layered hexagonal (held flat) ZnO with Cd on 8.33% of the cation sites, clamped to the wurtzite phase's (0001) plane at -3% biaxial strain, one quasi-random Zn44Cd4O48 cell; LDA (remark: not checked against measurements); a lattice parameter: 3.121 angstrom; lattice constant c: 5.616 angstrom
cubic zinc-blende AlN with 25% of the cations substituted by Be and 25% by Zr, zero pressure, one Al24Be12Zr12N48 SQS; PBEsol (remark: not checked against measurements); a lattice parameter: 4.434 angstrom
planar-constrained hexagonal h-Al0.67Sc0.33N with 4.17% of the cations replaced by Mg and 4.17% by Ti, zero pressure, one Al28Sc16Ti2Mg2N48 SQS; LDA (remark: not checked against measurements); a lattice parameter: 3.426 angstrom; lattice constant c: 4.236 angstrom
layered hexagonal (held flat) GaN with Li on 4.17% of the cation sites and P on 4.17% of the cation sites, stress-free, one quasi-random Ga44Li2P2N48 cell; r²SCAN+rVV10 (remark: not checked against measurements); a lattice parameter: 3.275 angstrom; lattice constant c: 4.760 angstrom
layered hexagonal (held flat) BeO with Mg on 8.33% of the cation sites, stress-free, one quasi-random Be44Mg4O48 cell; LDA (remark: not checked against measurements); a lattice parameter: 2.749 angstrom; lattice constant c: 4.620 angstrom
Hf0.5Zr0.5O2 (polar orthorhombic Pca2₁) doped with Pr on 18.8% of the cation sublattice and charge-balanced by vacancies on 4.69% of O sites, zero pressure, one Hf13Zr13Pr6O61 SQS; r²SCAN+rVV10 (remark: not checked against measurements; the polar phase is strongly distorted); a lattice parameter: 5.262 angstrom; lattice parameter b: 5.155 angstrom; lattice constant c: 5.183 angstrom
polar orthorhombic HfO2 whose cation sites are 3.12% Al and 3.12% Y, with 1.56% of the O sites vacant to compensate, zero pressure, one Hf30AlYO63 SQS; HSE06 (remark: not checked against measurements); a lattice parameter: 5.256 angstrom; lattice parameter b: 5.041 angstrom; lattice constant c: 5.079 angstrom
rutile TiO2–SnO2 with (100) superlattice ordering, stress-free P2 phase, 7/1 cation-plane repeat, a, b, c directions of ideal rutile; PBEsol (remark: not checked against measurements; the rutile cell can't hold a distortion that may lower it); unit cell parameter a: 4.622 angstrom; b: 4.614 angstrom; lattice parameter c: 2.975 angstrom; V_f.u.: 31.72 Å3